DFT results

* orthorhombic tungsten iridium boride W<sub>2</sub>IrB<sub>6</sub> in Cmcm, (110) slab: r²SCAN work function Φ 4.88 eV
* orthorhombic BaSr<sub>5</sub>Zn<sub>6</sub>C<sub>12</sub>N<sub>24</sub> in C222: HSEsol theoretical electronic band gap E<sub>g</sub> with SOC included 4.85 eV, D<sub>calc</sub> 3.95 g cm⁻³, energy above the convex hull of competing phases 48 meV atom⁻¹
* tetragonal hafnium tin oxide HfSnO<sub>4</sub> in P-42<sub>1</sub>m: r²SCAN E<sub>form</sub> -2.79 eV/atom
* rhombohedral potassium aluminum tin phosphide KAl<sub>3</sub>SnP<sub>4</sub> in R3m, (11-23) slab: r2SCAN+rVV10 (remark: may be polar) γ<sub>surf</sub> 1.06 J/m^2
* ZnAlIrO4 in Imma: r²SCAN D<sub>calc</sub> 7.94 g cm⁻³, energy above the convex hull of competing phases 105 meV atom⁻¹, cohesion energy 5.25 eV/atom
* orthorhombic strontium magnesium nitride SrMg<sub>2</sub>N<sub>2</sub> in Pnma, (001) slab: r²SCAN valence band maximum below the vacuum level 2.51 eV
* monoclinic Th<sub>2</sub>BiLa<sub>2</sub>O<sub>3</sub>NTe in Pm, temperature: 300: Boltzmann equation in PET-MAD, on a structure that the potential relaxed and DFT didn't fractional contribution of the wave-like channel to κ<sub>ph</sub> at room temperature from the BTE using a machine-learning potential (MLP) 5.00 %, proportion of heat-carrying phonon scattering due to 4-phonon interactions at room temperature (Peierls-Boltzmann equation, machine-learning force field) 9.0 %, phonon mean free path at 50% cumulative lattice thermal conductivity at room temperature (BTE, machine-learning potential) 30.8 nm, a-axis lattice thermal conductivity at room temperature (BTE, machine-learned potential) 6.72 W/(m K), MLIP-based phonon thermal conductivity in the b direction at room temperature from Boltzmann transport theory 9.54 W/(m K), lattice thermal conductivity along the c axis at room temperature (BTE, MLIP) 2.19 W/(m K)
* Li10Pd2Au3 in P6/mmm: r²SCAN D<sub>calc</sub> 6.69 g cm⁻³, energy above the convex hull of competing phases 5 meV atom⁻¹, cohesion energy 2.70 eV/atom, density of states at the Fermi level 0.30 per eV per atom
* hexagonal iron mononitride in P6<sub>3</sub>mc: r²SCAN max. atomic moment 3.23 μ_B, magnetization 0.00 T, E(lowest non-FM order) − E(FM) -450 meV per magnetic atom
* Zr4CN2Cl2 in P-3m1: r2SCAN+D4 incompressibility 74 GPa
* rhombohedral scandium hafnium carbide ScHfC<sub>2</sub> in R-3m: r²SCAN √⟨v_F²⟩ 6.43 10⁵ m/s, a-axis plasma energy ħω_p 6.34 eV, ħω_p,b 6.34 eV, ω<sub>p</sub>,c 6.03 eV
* hexagonal barium scandium telluride Ba<sub>3</sub>ScTe<sub>5</sub> in P6<sub>3</sub>/mcm: r2SCAN, for the best-conducting or the mean polarisation (remark: above a zero of ε1 at 1.64 eV that is too damped to count) lowest plasmon excitation energy (polarization-averaged or polarized along the best-conducting direction) 10.07 eV
* tetragonal silver zinc gallium oxide AgZn<sub>2</sub>GaO<sub>4</sub> in I-42m: r²SCAN net spin moment 0.00 Bohr magnetons per atom
* rutile germania in P4<sub>2</sub>/mnm: evGW0 theoretical band gap E<sub>g</sub> 4.69 eV; vs experiment: band gap = 4.68 eV (rutile)
* hexagonal bismuth tantalum sulfide BiTa<sub>3</sub>S<sub>6</sub> in P6<sub>3</sub>22: r²SCAN modulus of elasticity in shear 44 GPa, Young's modulus 109 GPa
* orthorhombic BaTeF<sub>6</sub> in P2<sub>1</sub>2<sub>1</sub>2<sub>1</sub>: r2SCAN+rVV10 E<sub>form</sub> -3.06 eV/atom